Calculated properties

r2SCAN with spin–orbit coupling gives MgV(CO3)2 [R-3] a magnetic anisotropy constant of 0.032 MJ/m³ and a magnetic anisotropy energy of 0.019 meV per magnetic atom. r2SCAN with spin–orbit coupling predicts that V12ZnSn3 [#47] has a magnetic anisotropy constant of 0.019 MJ/m³ and a magnetic anisotropy energy of 0.0024 meV per magnetic atom.